DFT results

formula; symmetry; system; theory; remark; result
a-InGaZnO4; -; "Zn atom (bonded to 4 O; to 5 O without the defect; 2.59 Å from the defect) at an O vacancy (charge +2; the missing O was bonded to 2 In and 2 Zn; nearest metals Zn at 2.0 Å, In at 2.2 Å, In at 2.5 Å, Zn at 2.6 Å and Ga at 3.1 Å)"; DFT (r2SCAN); "not checked against measurements; a learned potential made the glass; includes a lasting rearrangement of the glass; without the cell's charged background, about 0.2 eV higher per unit of positive charge; with the core hole its sign may differ"; "initial-state ΔBE(Zn 1s) vs. the Zn mean in the defect-free film 0.29 eV; Zn 1s binding energy shift in the initial-state approximation, relative to the same atom without the defect 0.42 eV"
*Rh(CH2CHCH2) + *O → *Rh(CH2CHCH) + *OH on Rh(211); -; -; optB88-vdW//rev-vdW-DF2; this method puts whole depositions too far uphill; reaction energy relative to isolated adsorbed species, without coadsorbate interactions -0.13 eV
the gas-phase dissociative ionization e⁻ + Zr(NH2)(NMe2) → Zr(NMe2) + NH2⁺ + 2 e⁻; -; -; r2SCAN-D4//ωB97X-D3(BJ); "not checked against measurements; a ground state's spin is unsure"; 0 K thermochemical threshold energy 15.39 eV
an O vacancy with added 2 H near the interface of amorphous Al2O3 on amorphous InGa3Zn2O8; -; 4.9 Å into the amorphous InGa3Zn2O8 from interface 1; DFT (r2SCAN); "one site in one model; the passivant doesn't stay bonded at the defect; this method missed its lab check"; "O–H separation at charge state +4 0.999 Å; harmonic O-H stretch frequency at charge +4 3042 cm^-1; anharmonic O–H stretch-mode frequency at charge state +4 2665 cm^-1; harmonic ω(O-D) at charge state +4 2214 cm^-1; anharmonic O-D stretching frequency, charge state +4 2019 cm^-1"
Cu Σ5 (001) twist GB (fcc) with In; -; 0.64 nm² per solute atom; RPBE; the same calculation in r2SCAN missed its lab check; solute segregation energy to the lowest-energy site from a substitutional site in bulk Cu (negative if bound) -0.60 eV
cyclo[CH(SiI3)CHCHCHCH] ring adsorbed on the Si-terminated TiSi2(111) surface (C54 structure); -; -; detailed balance with unit sticking on r2SCAN+rVV10//rev-vdW-DF2; the same calculation in rev-vdW-DF2 missed its lab check on binding energies; "log10 of the desorption rate constant in s⁻¹ at 200 °C 9.9; log10 of the desorption rate constant in s⁻¹ at 300 °C 11.6; log10 of the desorption rate constant in s⁻¹ at 400 °C 12.8"
the reactant complex of the gas-phase reaction HfCpCl3 + Si(OCH3)(OSiH3)3 → Hf(CH3O)Cl3 + Si(OSiH3)3(cyclo[CHCHCHCHCH]); -; "singlet; second reactant: a molecular model of a methoxy group; surface modeled: silica"; ωB97X-D3(BJ); -; "length of the Hf–C bond that is cleaved in the reaction 2.46 Å; Mayer bond order for the hafnium–carbon bond that undergoes cleavage in the reaction 1.92; length of the Si–O bond that is cleaved in the reaction 1.67 Å; Mayer bond order for the silicon–oxygen bond that undergoes cleavage in the reaction 0.97; Hf-O internuclear distance for the bond formed in going from reactants to products 2.31 Å; Mayer bond order of the new Hf–O bond made by the reaction 0.28"
single interstitial Al atom in a-Na2Si2O5; -; ensemble mean over amorphous models, lowest-energy site in each; DFT (r2SCAN); "not checked against measurements; a learned potential made the glass; charge or spin leaves the guest in some cells; a charge between them is left out, as it didn't stay on the guest"; (3+/+) charge transition level above the VBM 3.26 eV
fluorinated m-HfO2(-111), F areal density 18.3 × 10¹⁴ cm⁻²; -; ligand transfer F* + NbCl5 → Cl* + NbFCl4, which hands Cl to a top Hf atom (originally bonded to 5 F and 3 O), 1.31 nm² surface cell; HSE06-D3(BJ)//r2SCAN+rVV10; "r2SCAN+rVV10 missed its lab check on barriers; a higher saddle may lie on the way; the product has a lower form; the starting site has a lower form; the surface is metastable, as it has a lower form"; overall barrier height with desorption, max(Ej − Ei) for state j after state i 1.62 eV
wurtzite AlN; -; O–O complex (O_N–O_N), defect charge of -2; DFT (r2SCAN); leaves out electrons in basins with no nucleus; "Bader charge on a single Al atom at 1.7 Å from the defect centre 1.97 e; Bader charge on a single Al atom at 2.0 Å from the defect centre 2.45 e; Bader charge on a single Al atom at 2.2 Å from the defect centre 2.28 e; Bader charge on a single Al atom at 2.4 Å from the defect centre 2.42 e; Bader charge on a single Al atom at 2.6 Å from the defect centre 1.33 e; Bader charge on a single N atom at 2.7 Å from the defect centre -2.38 e"
gas-phase reaction SiMe2(NMe2)2 → SiMe2(NMe2) + NMe2; -; -; a collision-limit estimate on ωB97M-V//PBE0-D3(BJ); not checked against measurements; "upper bound on log10(k∞/s⁻¹) at 200 °C -24.5; upper bound on log10(k∞/s⁻¹) at 300 °C -16.7; upper bound on log10(k∞/s⁻¹) at 400 °C -11.2"
the aqueous conversion of [Zn(HPO4)(H2O)5] (octahedral, singlet, ligand bound by 1 phosphoryl O, protonated at phosphoryl O) to [Zn(HPO4)(H2O)3] (tetrahedral, singlet, ligand bound by 1 phosphoryl O, protonated at phosphoryl O); -; "balanced by liquid water; ligand, in any protonation state: phosphate"; ωB97M-V/SMD//B3LYP-D4 with no outer waters; not checked against measurements; change in standard Gibbs free energy at 25 °C 21.8 kJ/mol
gas-phase ion-pair formation e⁻ + SnF4(thf) → SnF3(thf)⁺ + F⁻ + e⁻; -; thf: tetrahydrofuran; PBE0-D3(BJ)//ωB97X-D3(BJ); not checked against measurements; 0 K thermochemical threshold energy 8.81 eV
w-ZnSe with a 180° domain wall on (31-40); -; IDB* with kinks 3.5 u.c. apart, migration step = shift of the existing kinks, +3% biaxial strain ⊥ c; DFT (PBEsol); not checked against measurements; "areal energy density of the domain wall 114 mJ/m²; Peierls barrier of the domain wall per unit area 52.5 mJ/m²; polarization change from one side of the DW to the other 110.0 μC cm⁻²"
one Cu adatom on the Ru(0001) surface biaxially compressed by 3%; -; -; RPBE; not checked against measurements; hopping barrier along the easiest diffusion direction 0.086 eV
reaction Co(tmeda)* → Co* + tmeda* on Si-terminated CoSi2(111) precovered with 2.7 Co per nm²; -; 1.12 nm² cell, tmeda: tetramethylethylenediamine; harmonic transition-state theory on r2SCAN+rVV10//rev-vdW-DF2; "the same calculation in rev-vdW-DF2 missed its lab check on clean surfaces' barriers; may include the slab's own magnetism; the barrier may be far too high, as the path may not begin at the reactant's lowest pose"; "log10(kf/s⁻¹) at 200 °C -1.7; log10(kf/s⁻¹) at 300 °C 1.0; log10(kf/s⁻¹) at 400 °C 2.9; log10 kb (s⁻¹ per site, unit coverages) at 300 °C 1.3"
hydrogen-terminated Si(001)-2×1 surface; -; reaction GeCl2(g) + H* → GeHCl2* (insertion in a surface bond) at a surface Ge atom next to Si, 2.36 nm² supercell; HSE06-D3(BJ)//r2SCAN+rVV10 with a CCSD(T) cluster correction; not checked against measurements; "intrinsic activation energy (adsorbed state to transition state) 1.25 eV; saddle-point energy relative to the reactant asymptote 0.64 eV; reverse barrier height 1.83 eV; maximum cumulative rise in energy from any state to a later one on the reaction profile, net of any dips 1.25 eV"
Gd-substituted Al0.83Sc0.17N in the rocksalt structure (Gd cation-site fraction 12.5%); -; σ = 0, single SQS configuration, Al34Sc8Gd6N48; r2SCAN+rVV10; not checked against measurements; unit-cell edge length a 4.297 Å
wurtzite GaN; P63mc; N-on-Ga antisite, charge +3, spin 1/2, about Cs symmetry, nucleus: Ga with 4 N at 1.92 to 1.95 Å, 1.92 Å from the atom with the most spin, mean of 2 alike; r2SCAN on HSE06 geometries; -; "CQ(⁶⁹Ga) -9.92 MHz; atomic spin population (Voronoi partitioning) -0.006 electrons"
CH3-terminated amorphous SiO2 (4.1 Si-CH3 nm⁻²); -; "surface O atom (bonded to 2 Si; 2.8 Å below the adsorbate-free surface's top heavy atom) beside reacted RuO4 (turned into CH3O4Ru (with CH3 from the slab, on Si)), adsorbate coverage of 0.69 per nm²"; r2SCAN on r2SCAN+rVV10 geometries; "one small patch, and a learned potential made the glass; other products may be lower"; "Bader atomic charge q(O) in the electronic ground state -1.63 e; Bader charge on O in the core-hole state, including the charge of the hole -0.90 e"
ionization equilibrium [TeO(OH)5]⁻ ⇌ H⁺ + [TeO2(OH)4]²⁻ in water; -; -; ωB97M-V/C-PCM//B3LYP-D4 with no outer waters and a literature proton hydration energy; the same calculation in ωB97M-V/SMD missed its lab check; pK_a at 25 °C 19.2
gas-phase dissociation TaEtCl2⁻ → TaEtCl⁻ + Cl; -; -; ωB97M-V//ωB97X-D3(BJ); "not checked against measurements; a ground state's spin is unsure"; dissociation energy (T = 0 K) 5.02 eV
AlRu; Pm-3m; (210)-oriented surface, slab thickness 16.0 Å, 1×1 cell, relaxed, interplanar spacing at the cleavage plane 0.67 Å, terminations Ru and Al, Al side, Al site at depth 1.23 Å from the outermost atom; DFT (r2SCAN); r2SCAN probably overstates the clean faces' magnetism; "outward displacement from the ideal bulk position -0.07 Å; in-plane shift Δr∥ from the bulk lattice site 0.02 Å; Bader charge 1.81 e; minimum Al-Ru distance 2.533 Å; atomic magnetic moment 0.00 Bohr magnetons"
gas-phase reaction TeI2 + NH3 → TeI(NH2) + HI; -; -; CCSD(T)//ωB97M-V; "not checked against measurements; the saddle lies below the separated products; the barrier from the reactants' complex may be much higher"; one-step activation enthalpy at 298 K relative to the separated reactants 70.8 kJ/mol